DFT results

Formula, Symmetry, System, Theory, Remark, Result
HgZnS2, P2, -, r2SCAN, doubtful, formation energy -0.44 eV/atom
PbTiO₂S, "P4mm, #99", -, WC, -, calculated widest gap near the Fermi level 1.061 eV; calculated gap between filled and empty levels 1.061 eV
FeCoSi₄, "R-3m, #166", "(11-20) face, 3.8 Å film", PBE, doubtful, work function 4.52 eV
InAlGaSbAs₂, "C2, #5", -, PBEsol, -, volume 26.5 Å³/atom
AgCuS, "Pnma, #62", "Mn dopant on a Cu site (MnCu), 12.5% Mn", PBE, -, net spin moment of the cell 4 μB; largest spin moment on one atom 3.653 μB
Be₂AlGa₃O₈, "Pm, #6", -, MACE-MPA-0 (machine-learned potential), -, shear modulus (Hill average) 55.74 GPa; Young's modulus (Hill average) 147.9 GPa; highest zone-centre vibration of the computed cell 820.5 cm⁻¹; energy of mixing from BeGa2O4 and BeAl2O4 in the P21/m structure 6.121 meV/atom; Poisson's ratio (Hill average) 0.326; longitudinal speed of sound in a polycrystal 7.365 km/s
ordered BeSe₀.₂₅S₀.₇₅, "P-43m, #215", -, r2SCAN, -, calculated band gap 3.12 eV
Fe₃Co₂Ni, "P4/mmm, #123", "neutral Ni vacancy (VNi), 24-atom cell", PBEsol, -, density of states within about 0.4 eV of the Fermi level 0.873 states/eV per atom; spin polarisation near the Fermi level -66.17 %; net spin moment of the cell 49.31 μB; largest spin moment on one atom 2.763 μB
Nb2W2S3Se5, P3m1, -, rev-vdW-DF2, doubtful, density of states within about 0.4 eV of the Fermi level 0.373 states/eV per atom
Rb₂LiFeF₆, "P-3m1, #164", "(11-20) face, 9.1 Å film", PBE, -, ionization energy 5.78 eV
B2 FeCo, -, "(110) face, 8.0 Å film", LDA, -, net magnetic moment 2.28 μB/atom
CdHgTe2, P3m1, "(11-20) surface, 9.2 Å film", HSE06, -, electron affinity 3.88 eV
Sr₂WCrO₆, "P4/mmm, #123", -, LDA, -, lattice constant a 3.890 Å; lattice constant c 7.656 Å; density 7.267 g/cm³; mean distance to the nearest neighbour 2.060 Å; mean distance from W to its 6 nearest neighbours 1.937 Å
alpha-Cr₂O₃, -, "neutral Cr vacancy (VCr), 40-atom cell", PBEsol, -, net spin moment of the cell 0.000 μB; largest spin moment on one atom 2.171 μB
ordered Ta₀.₅Nb₀.₅Cr₂, "P6₃mc, #186", -, PBEsol, -, density of states within about 0.4 eV of the Fermi level 1.005 states/eV per atom; energy of mixing from TaCr2 and NbCr2 in the P63/mmc structure 0.054 meV/atom
ordered AlAs₀.₅P₀.₅, "Cm, #8", -, PBEsol, -, volume 21.6 Å³/atom
cubic Laves phase HfZn₂, -, "Cu dopant on a Zn site (CuZn), 6.25% Cu", r2SCAN, -, lattice constant a 7.269 Å; mean distance from the doped site to its 6 nearest neighbours 2.538 Å; change in volume per atom -0.537 %
CuAu-ordered Ga₀.₅Al₀.₅As, "P-4m2, #115", -, PBEsol, -, highest zone-centre vibration of the computed cell 367.8 cm⁻¹
FePd2Ni4, C2/m, "(100) surface, 12.7 Å film", PBEsol, -, work function 4.79 eV
MoSTe, -, "neutral Te vacancy (VTe) in a sheet, 36-atom cell, from the pure elements", PBEsol, doubtful: it includes the strain energy of another functional's geometry, formation energy 2.04 eV
Mo₆IrCu, "P4/mmm, #123", "W dopant on a Mo site (WMo) (next to 4 Ir and 8 Mo), 4.17% W", PBE, -, density of states within about 0.4 eV of the Fermi level 0.851 states/eV per atom
hexagonal MnNiGe, "P6₃/mmc, #194", "(11-20) face, 4.1 Å film", LDA, -, net magnetic moment 1.27 μB/atom
BiVC₂, "P3m1, #156", "isolated sheet, 1 layer", vdW-DF-C09, doubtful, cleavage energy 0.54 J/m2
MgZn₂S₂Se, "I-4m2, #119", -, HSE06@PBE, -, calculated band gap 2.94 eV